DFT-r2SCAN predicts that SrMg2Cu2Sn2 (space group R-3m, no. 166) has a CIELAB lightness L* of 74, a color coordinate a* of 2, a CIE 1976 b* coordinate of -2 and a CIELAB chroma C* of 3.

DFT-r2SCAN predicts that Y2Ni2Ir2P3 (space group I-4m2, no. 119) has a CIELAB lightness L* of 73, a color coordinate a* of 2, a CIE 1976 b* coordinate of -2 and a CIELAB chroma C* of 2.

DFT-r2SCAN gives CaPd (space group Pnma, no. 62) a CIELAB lightness L* of 77, a color coordinate a* of 1, a CIE 1976 b* coordinate of 9 and a CIELAB chroma C* of 9.

DFT-r2SCAN gives Y3RhPd2In3 (space group P-62m, no. 189) a CIELAB lightness L* of 73, a color coordinate a* of 1, a CIE 1976 b* coordinate of -5 and a CIELAB chroma C* of 5.